At the r2SCAN+rVV10 level, the band of the O-H stretch of weakly hydrogen-bonded OH bonded to Si (one mode per cell) at the reacting site after the step O-H* + O-Ru(EtCp)* → (O)2Ru* + EtCpH (earlier: Ru(EtCp)(dmpd) binds at O-H and loses dmpd as Hdmpd; dmpd = 2,4-dimethylpentadienyl) on amorphous SiO2 with 4.1 OH per nm² (1.5 nm² cell) (remark: one small patch, and a learned potential made the glass; the product may have lower forms) shows a mean length of the stretching bonds of 0.962 Å, a Cartesian force constant between the bond's two atoms (along the bond) of 49.1 eV/Å² and a hydrogen-bond length from H to O of 2.25 Å.